Calculated properties

Crystal & Symmetry & System & Functional & Result & measured \\
\hline
Pb₂SeTe & R3̄m, rhombohedral & - & PBEsol & lowest optical phonon frequency at Γ (imaginary shown as negative) 46.33 cm-1 & - \\
CaMgFeH₆ & F4̄3m, cubic & +1.5% biaxial strain in the (110) plane & PBE & lowest optical phonon frequency at Γ (imaginary shown as negative) 169.1 cm-1 & - \\
HfWN & P31m, trigonal & - & SevenNet-0 (machine-learned potential) & lowest optical phonon frequency at Γ (imaginary shown as negative) 66.82 cm-1 & - \\
CoTiNiAl & Pmmm, orthorhombic & - & EAM (force field) & lowest optical phonon frequency at Γ (imaginary shown as negative) -64.64 cm-1 & - \\
B₆N₅P & P6̄m2, hexagonal & - & GFN1-xTB (tight binding) & lowest optical phonon frequency at Γ (imaginary shown as negative) -875.1 cm-1 & - \\
Ge2Al2Te5 & P-3m1 & - & LDA & lowest optical phonon frequency at Γ (imaginary shown as negative) -46.18 cm-1 & - \\
3C-SiC & F-43m & -1% biaxial strain in the (001) plane & non-SCC DFTB (tight binding) & lowest optical phonon frequency at Γ (imaginary shown as negative) 800.0 cm-1 & - \\
MgGeN₂ (magnesium germanium nitride) & R3m, rhombohedral & +0.75% biaxial strain in the (0001) plane & PBEsol & lowest optical phonon frequency at Γ (imaginary shown as negative) 153.2 cm-1 & - \\
In₃Cu₅O₄ & C2/m, monoclinic & - & SevenNet-0 (machine-learned potential) & lowest optical phonon frequency at Γ (imaginary shown as negative) -52.02 cm-1 & - \\
GaAlAsSb & R3m, rhombohedral & - & PBE & lowest optical phonon frequency at Γ (imaginary shown as negative) 55.64 cm-1 & - \\
CdHgSTe & R3m, rhombohedral & +3% biaxial strain in the (0001) plane, other dimensions held & PBE & lowest optical phonon frequency at Γ (imaginary shown as negative) 18.54 cm-1 & - \\
K4ZnP2 & R-3m & +1% biaxial strain in the (0001) plane & PBEsol & lowest optical phonon frequency at Γ (imaginary shown as negative) 50.59 cm-1 & - \\
wurtzite aluminum nitride & P6₃mc, hexagonal & +1% biaxial strain in the (0001) plane & r2SCAN+D4 & lowest optical phonon frequency at Γ (imaginary shown as negative) 253.3 cm-1; mean electronic dielectric constant ε_∞ 4.210 & unstrained AlN (P63mc): electronic permittivity = 4.6 \\
HfS₂ (hafnium disulfide) & - & two-dimensional (2D) nanosheet & LDA & lowest optical phonon frequency at Γ (imaginary shown as negative) 155.3 cm-1 & - \\
WRu & P4/mmm, tetragonal & - & PET-OMat-S (machine-learned potential) & lowest optical phonon frequency at Γ (imaginary shown as negative) 135.6 cm-1 & - \\
Hf₂Ti₂MoN₅ & R3m, rhombohedral & - & SevenNet-0 (machine-learned potential) & lowest optical phonon frequency at Γ (imaginary shown as negative) 58.61 cm-1 & - \\
InCu3O2 & R-3m & at 2.5 GPa & PBEsol & lowest optical phonon frequency at Γ (imaginary shown as negative) 71.95 cm-1 & - \\
HgCd₃S₂Te₂ & P3m1, trigonal & - & PET-OMat-S (machine-learned potential) & lowest optical phonon frequency at Γ (imaginary shown as negative) 17.83 cm-1 & - \\
BaCaHfTiO₆ & I4̄, tetragonal & - & MACE-MPA-0 (machine-learned potential) & lowest optical phonon frequency at Γ (imaginary shown as negative) -90.04 cm-1 & - \\
SnPtTe₄ & C2/m, monoclinic & - & optB88-vdW & lowest optical phonon frequency at Γ (imaginary shown as negative) 54.99 cm-1 & - \\
WP (tungsten phosphide) & P6̄m2, hexagonal & - & PBEsol & lowest optical phonon frequency at Γ (imaginary shown as negative) 402.7 cm-1 & - \\
ScSbSe₂Te & R3m, rhombohedral & - & LDA & lowest optical phonon frequency at Γ (imaginary shown as negative) 52.49 cm-1 & - \\
Co4Al3Fe & P4/mmm & - & EAM (force field) & lowest optical phonon frequency at Γ (imaginary shown as negative) 58.80 cm-1 & - \\
Pt₅RuGe₂Si & Pm, monoclinic & - & MACE-MPA-0 (machine-learned potential) & lowest optical phonon frequency at Γ (imaginary shown as negative) 31.80 cm-1 & - \\
CSi5 & P31m & - & GFN1-xTB (tight binding) & lowest optical phonon frequency at Γ (imaginary shown as negative) 118.9 cm-1 & - \\
chalcopyrite copper indium telluride & - & - & PBE+D3 & lowest optical phonon frequency at Γ (imaginary shown as negative) 51.06 cm-1 & - \\
BaSrZr₂O₆ & Pmm2, orthorhombic & - & MACE-MPA-0 (machine-learned potential) & lowest optical phonon frequency at Γ (imaginary shown as negative) 54.51 cm-1 & - \\
W2Ta & Fmmm & on the lattice of W2Mo & PET-MAD-S 1.6 (machine-learned potential) & lowest optical phonon frequency at Γ (imaginary shown as negative) 109.8 cm-1 & - \\
HfZr₃O₈ & I4̄2m, tetragonal & - & PBEsol & lowest optical phonon frequency at Γ (imaginary shown as negative) 83.88 cm-1 & - \\
LaSi₂TaO₈ & I4̄, tetragonal & - & MACE-MPA-0 (machine-learned potential) & lowest optical phonon frequency at Γ (imaginary shown as negative) 108.7 cm-1 & - \\
TaNbN₂ & Pmm2, orthorhombic & - & PBEsol & lowest optical phonon frequency at Γ (imaginary shown as negative) 208.5 cm-1 & - \\
SiGe & P-3m1 & +3% biaxial strain in the (0001) plane & PET-OMAD-S (machine-learned potential) & lowest optical phonon frequency at Γ (imaginary shown as negative) 47.33 cm-1 & - \\